a collision-limit estimate on ωB97M(2)//PBE0-D3(BJ) predicts that the gas-phase reaction [InCl2Br]2 → 2 InCl2Br (remark: not checked against measurements) has an upper-bound log10 k(p→∞) at 200 °C, with k in s⁻¹ of 5.1, an upper-bound log10 k(p→∞) at 300 °C, with k in s⁻¹ of 7.6 and an upper-bound log10 k(p→∞) at 400 °C, with k in s⁻¹ of 9.3.
a collision-limit estimate on ωB97M-V//PBE0-D3(BJ) predicts that the gas-phase reaction Ni(CO)3(NCMe) → Ni(CO)3 + MeCN (NCMe: acetonitrile) (remark: not checked against measurements; unsure, as CCSD(T) disagrees) has an upper-bound log10 k(p→∞) at 200 °C, with k in s⁻¹ of 11.9 and an upper-bound log10 k(p→∞) at 300 °C, with k in s⁻¹ of 12.8.
a collision-limit estimate on CCSD(T)//PBE0-D3(BJ) gives the gas-phase reaction [CdBr2]2 → 2 CdBr2 (remark: not checked against measurements) an upper-bound log10 k(p→∞) at 200 °C, with k in s⁻¹ of 6.7, an upper-bound log10 k(p→∞) at 300 °C, with k in s⁻¹ of 8.4 and an upper-bound log10 k(p→∞) at 400 °C, with k in s⁻¹ of 9.6.
a collision-limit estimate on CCSD(T)//PBE0-D3(BJ) gives the gas-phase reaction ZnMe(hmds) → ZnMe + hmds (hmds: bis(trimethylsilyl)amido) (remark: not checked against measurements) an upper-bound log10 k(p→∞) at 200 °C, with k in s⁻¹ of -27.2, an upper-bound log10 k(p→∞) at 300 °C, with k in s⁻¹ of -19.1 and an upper-bound log10 k(p→∞) at 400 °C, with k in s⁻¹ of -13.4.
a collision-limit estimate on ωB97M(2)//PBE0-D3(BJ) gives the gas-phase reaction Ge(CF3)Cl3 → Ge(CF3)Cl2 + Cl (remark: not checked against measurements) an upper-bound log10 k(p→∞) at 200 °C, with k in s⁻¹ of -24.8, an upper-bound log10 k(p→∞) at 300 °C, with k in s⁻¹ of -17.4 and an upper-bound log10 k(p→∞) at 400 °C, with k in s⁻¹ of -12.2.
a collision-limit estimate on ωB97M(2)//PBE0-D3(BJ) gives the gas-phase reaction Mg(hfac)2 → Mg(hfac) + hfac (hfac: hexafluoroacetylacetonato) (remark: not checked against measurements) an upper-bound log10 k(p→∞) at 200 °C, with k in s⁻¹ of -37.8, an upper-bound log10 k(p→∞) at 300 °C, with k in s⁻¹ of -27.4 and an upper-bound log10 k(p→∞) at 400 °C, with k in s⁻¹ of -20.1.
a collision-limit estimate on ωB97M-V//PBE0-D3(BJ) predicts that the gas-phase reaction Hf(NMe2)3(Me-amd) → Hf(NMe2)2(Me-amd) + NMe2 (Me-amd: N,N'-dimethylacetamidinato) (remark: not checked against measurements) has an upper-bound log10 k(p→∞) at 200 °C, with k in s⁻¹ of -22.8, an upper-bound log10 k(p→∞) at 300 °C, with k in s⁻¹ of -15.3 and an upper-bound log10 k(p→∞) at 400 °C, with k in s⁻¹ of -10.0.
a collision-limit estimate on PBE0-D3(BJ) predicts that the gas-phase reaction GeMe(NH2)3 → Ge(NH2)3 + Me (remark: not checked against measurements) has an upper-bound log10 k(p→∞) at 200 °C, with k in s⁻¹ of -16.3, an upper-bound log10 k(p→∞) at 300 °C, with k in s⁻¹ of -10.3 and an upper-bound log10 k(p→∞) at 400 °C, with k in s⁻¹ of -6.1.
a collision-limit estimate on ωB97M(2)//PBE0-D3(BJ) gives the gas-phase reaction CrBr4 → CrBr3 + Br (remark: not checked against measurements) an upper-bound log10 k(p→∞) at 200 °C, with k in s⁻¹ of -8.2, an upper-bound log10 k(p→∞) at 300 °C, with k in s⁻¹ of -3.7 and an upper-bound log10 k(p→∞) at 400 °C, with k in s⁻¹ of -0.6.
a collision-limit estimate on PBE0-D3(BJ) gives the gas-phase reaction TiF3Cl → TiF3 + Cl (remark: not checked against measurements) an upper-bound log10 k(p→∞) at 200 °C, with k in s⁻¹ of -26.2, an upper-bound log10 k(p→∞) at 300 °C, with k in s⁻¹ of -18.7 and an upper-bound log10 k(p→∞) at 400 °C, with k in s⁻¹ of -13.5.
a collision-limit estimate on ωB97M-V//PBE0-D3(BJ) gives the gas-phase reaction Li(nacnac) → Li + nacnac (nacnac: N,N'-dimethyl-2,4-pentanediiminato) (remark: not checked against measurements) an upper-bound log10 k(p→∞) at 200 °C, with k in s⁻¹ of -26.0, an upper-bound log10 k(p→∞) at 300 °C, with k in s⁻¹ of -18.4 and an upper-bound log10 k(p→∞) at 400 °C, with k in s⁻¹ of -13.0.
a collision-limit estimate on ωB97M(2)//PBE0-D3(BJ) gives the gas-phase reaction InMeF2 → InMeF + F (remark: not checked against measurements) an upper-bound log10 k(p→∞) at 200 °C, with k in s⁻¹ of -33.6, an upper-bound log10 k(p→∞) at 300 °C, with k in s⁻¹ of -24.6 and an upper-bound log10 k(p→∞) at 400 °C, with k in s⁻¹ of -18.3.
a collision-limit estimate on ωB97M(2)//PBE0-D3(BJ) predicts that the gas-phase reaction YCp2(vinyl) → YCp2 + vinyl (remark: not checked against measurements) has an upper-bound log10 k(p→∞) at 200 °C, with k in s⁻¹ of -18.8, an upper-bound log10 k(p→∞) at 300 °C, with k in s⁻¹ of -12.3 and an upper-bound log10 k(p→∞) at 400 °C, with k in s⁻¹ of -7.6.
a collision-limit estimate on r2SCAN-D4//PBE0-D3(BJ) predicts that the gas-phase reaction B(NH2)2(NMe2) → B(NH2)2 + NMe2 (remark: not checked against measurements) has an upper-bound log10 k(p→∞) at 200 °C, with k in s⁻¹ of -27.7, an upper-bound log10 k(p→∞) at 300 °C, with k in s⁻¹ of -19.5 and an upper-bound log10 k(p→∞) at 400 °C, with k in s⁻¹ of -13.8.
a collision-limit estimate on CCSD(T)//PBE0-D3(BJ) predicts that the gas-phase reaction Pd(PF3)4 → Pd(PF3)3 + PF3 (remark: not checked against measurements; at the collision or kT/h limit) has an upper-bound log10 k(p→∞) at 300 °C, with k in s⁻¹ of 13.1.
a collision-limit estimate on r2SCAN-D4//PBE0-D3(BJ) gives the gas-phase reaction [ZnMeBr]2 → 2 ZnMeBr (remark: not checked against measurements) an upper-bound log10 k(p→∞) at 200 °C, with k in s⁻¹ of 8.7, an upper-bound log10 k(p→∞) at 300 °C, with k in s⁻¹ of 10.0 and an upper-bound log10 k(p→∞) at 400 °C, with k in s⁻¹ of 10.9.
a collision-limit estimate on PBE0-D3(BJ) predicts that the gas-phase reaction VCl3(NHtBu) → VCl3 + NHtBu (remark: not checked against measurements) has an upper-bound log10 k(p→∞) at 200 °C, with k in s⁻¹ of -10.7, an upper-bound log10 k(p→∞) at 300 °C, with k in s⁻¹ of -5.4 and an upper-bound log10 k(p→∞) at 400 °C, with k in s⁻¹ of -1.6.
a collision-limit estimate on PBE0-D3(BJ) gives the gas-phase reaction GeH2(OH2) → GeH2 + H2O (remark: not checked against measurements) an upper-bound log10 k(p→∞) at 200 °C, with k in s⁻¹ of 10.0, an upper-bound log10 k(p→∞) at 300 °C, with k in s⁻¹ of 11.0 and an upper-bound log10 k(p→∞) at 400 °C, with k in s⁻¹ of 11.7.
a collision-limit estimate on r2SCAN-D4//PBE0-D3(BJ) predicts that the gas-phase reaction MoF5(OMe) → MoF5 + OMe (remark: not checked against measurements) has an upper-bound log10 k(p→∞) at 200 °C, with k in s⁻¹ of -12.4, an upper-bound log10 k(p→∞) at 300 °C, with k in s⁻¹ of -6.9 and an upper-bound log10 k(p→∞) at 400 °C, with k in s⁻¹ of -3.0.
a collision-limit estimate on PBE0-D3(BJ) predicts that the gas-phase reaction [Al(NEt2)3]2 → 2 Al(NEt2)3 (remark: not checked against measurements) has an upper-bound log10 k(p→∞) at 200 °C, with k in s⁻¹ of 2.4, an upper-bound log10 k(p→∞) at 300 °C, with k in s⁻¹ of 5.9 and an upper-bound log10 k(p→∞) at 400 °C, with k in s⁻¹ of 8.2.
a collision-limit estimate on r2SCAN-D4//PBE0-D3(BJ) gives the gas-phase reaction ScF3 → ScF2 + F (remark: not checked against measurements) an upper-bound log10 k(p→∞) at 200 °C, with k in s⁻¹ of -55.2, an upper-bound log10 k(p→∞) at 300 °C, with k in s⁻¹ of -42.6 and an upper-bound log10 k(p→∞) at 400 °C, with k in s⁻¹ of -33.7.
a collision-limit estimate on ωB97M-V//PBE0-D3(BJ) gives the gas-phase reaction Fe(guan)3 → Fe(guan)2 + guan (guan: N,N'-diisopropyl-2-dimethylamidoguanidinato) (remark: not checked against measurements; a ground state's spin is unsure) an upper-bound log10 k(p→∞) at 200 °C, with k in s⁻¹ of 4.5, an upper-bound log10 k(p→∞) at 300 °C, with k in s⁻¹ of 7.6 and an upper-bound log10 k(p→∞) at 400 °C, with k in s⁻¹ of 9.8.
a collision-limit estimate on r2SCAN-D4//PBE0-D3(BJ) predicts that the gas-phase reaction CdCl2 → CdCl + Cl (remark: not checked against measurements) has an upper-bound log10 k(p→∞) at 200 °C, with k in s⁻¹ of -24.6, an upper-bound log10 k(p→∞) at 300 °C, with k in s⁻¹ of -17.3 and an upper-bound log10 k(p→∞) at 400 °C, with k in s⁻¹ of -12.2.
a collision-limit estimate on ωB97M-V//PBE0-D3(BJ) predicts that the gas-phase reaction Te(SMe)2 → Te(SMe) + SMe (remark: not checked against measurements) has an upper-bound log10 k(p→∞) at 200 °C, with k in s⁻¹ of -3.9, an upper-bound log10 k(p→∞) at 300 °C, with k in s⁻¹ of 0.1 and an upper-bound log10 k(p→∞) at 400 °C, with k in s⁻¹ of 2.8.
a collision-limit estimate on r2SCAN-D4//PBE0-D3(BJ) predicts that the gas-phase reaction WCp(CO)2(NO) → WCp(CO)(NO) + CO (remark: not checked against measurements; a ground state's spin is unsure) has an upper-bound log10 k(p→∞) at 200 °C, with k in s⁻¹ of -12.8, an upper-bound log10 k(p→∞) at 300 °C, with k in s⁻¹ of -7.4 and an upper-bound log10 k(p→∞) at 400 °C, with k in s⁻¹ of -3.6.
a collision-limit estimate on ωB97M-V//PBE0-D3(BJ) gives the gas-phase reaction Hf(NiPr2)4 → Hf(NiPr2)3 + NiPr2 (remark: not checked against measurements; the functionals disagree widely) an upper-bound log10 k(p→∞) at 200 °C, with k in s⁻¹ of -18.6, an upper-bound log10 k(p→∞) at 300 °C, with k in s⁻¹ of -11.6 and an upper-bound log10 k(p→∞) at 400 °C, with k in s⁻¹ of -6.7.
a collision-limit estimate on ωB97M-V//PBE0-D3(BJ) predicts that the gas-phase reaction SeCl(hmds) → SeCl + hmds (hmds: bis(trimethylsilyl)amido) (remark: not checked against measurements) has an upper-bound log10 k(p→∞) at 200 °C, with k in s⁻¹ of -10.8, an upper-bound log10 k(p→∞) at 300 °C, with k in s⁻¹ of -5.6 and an upper-bound log10 k(p→∞) at 400 °C, with k in s⁻¹ of -1.8.
a collision-limit estimate on PBE0-D3(BJ) gives the gas-phase reaction AsMe2(tBu) → AsMe2 + tBu (remark: not checked against measurements) an upper-bound log10 k(p→∞) at 200 °C, with k in s⁻¹ of -4.6, an upper-bound log10 k(p→∞) at 300 °C, with k in s⁻¹ of -0.3 and an upper-bound log10 k(p→∞) at 400 °C, with k in s⁻¹ of 2.7.
a collision-limit estimate on r2SCAN-D4//PBE0-D3(BJ) predicts that the gas-phase reaction ReCp(CO)2(CNMe) → ReCp(CO)2 + CNMe (CNMe: methyl isocyanide) (remark: not checked against measurements) has an upper-bound log10 k(p→∞) at 200 °C, with k in s⁻¹ of -15.8, an upper-bound log10 k(p→∞) at 300 °C, with k in s⁻¹ of -9.9 and an upper-bound log10 k(p→∞) at 400 °C, with k in s⁻¹ of -5.8.
a collision-limit estimate on ωB97M(2)//PBE0-D3(BJ) predicts that the gas-phase reaction Zr(NMe2)2(OiPr)2 → Zr(NMe2)2(OiPr) + OiPr (remark: not checked against measurements) has an upper-bound log10 k(p→∞) at 200 °C, with k in s⁻¹ of -34.3, an upper-bound log10 k(p→∞) at 300 °C, with k in s⁻¹ of -24.8 and an upper-bound log10 k(p→∞) at 400 °C, with k in s⁻¹ of -18.2.
a collision-limit estimate on ωB97M(2)//PBE0-D3(BJ) gives the gas-phase reaction SnH(NMe2)3 → Sn(NMe2)3 + H (remark: not checked against measurements) an upper-bound log10 k(p→∞) at 200 °C, with k in s⁻¹ of -15.1, an upper-bound log10 k(p→∞) at 300 °C, with k in s⁻¹ of -9.6 and an upper-bound log10 k(p→∞) at 400 °C, with k in s⁻¹ of -5.7.
a collision-limit estimate on PBE0-D3(BJ) gives the gas-phase reaction GeBr4 → GeBr3 + Br (remark: not checked against measurements) an upper-bound log10 k(p→∞) at 200 °C, with k in s⁻¹ of -14.3, an upper-bound log10 k(p→∞) at 300 °C, with k in s⁻¹ of -8.7 and an upper-bound log10 k(p→∞) at 400 °C, with k in s⁻¹ of -4.8.